Simulation summary

Nb4GeB2As in P-6m2, no. 187 | r²SCAN | electronic density of states at the Fermi level N(EF): 0.38 per eV per atom
Bi2CrSe4 in C2/m, no. 12 | r2SCAN+rVV10 | electronic density of states at the Fermi level N(EF): 0.15 per eV per atom
La2Rh4Ge3Bi in P-4m2 | r²SCAN | electronic density of states at the Fermi level N(EF): 0.46 per eV per atom
Sr5Cd4In in P4/mmm, no. 123 | r²SCAN | electronic density of states at the Fermi level N(EF): 0.67 per eV per atom
Sc6CoRh2 in Fmmm, no. 69 | r²SCAN | electronic density of states at the Fermi level N(EF): 0.66 per eV per atom
YAu6Sn in C2/m, no. 12 | r²SCAN | electronic density of states at the Fermi level N(EF): 0.24 per eV per atom
NbV2W2 in R-3m, no. 166 | r²SCAN | electronic density of states at the Fermi level N(EF): 1.07 per eV per atom
Ti2CoGa2 in I41/amd, no. 141 | r²SCAN | electronic density of states at the Fermi level N(EF): 0.48 per eV per atom